compound  space group  system  theory  remark  result
Zn₂SnO₄  P4₁22, no. 91  Agᵢ center  r2SCAN meta-GGA  the guest may have taken a host atom's site  distance from the Ag atom to its nearest neighbour, O (charge +4) 2.01 Å
Pb2ZrTiO6  R3m  Ag on Zr's site  DD-RSH-CAM  -  distance from the Ag atom to its nearest neighbour, O (charge +4) 2.02 Å; displacement of the Ag atom from the lattice site (charge +4) 0.24 Å; distance from the Ag atom to its nearest neighbour, O (charge +3) 1.96 Å; displacement of the Ag atom from the lattice site (charge +3) 0.35 Å; distance from the Ag atom to its nearest neighbour, O (charge +2) 1.95 Å; displacement of the Ag atom from the lattice site (charge +2) 0.24 Å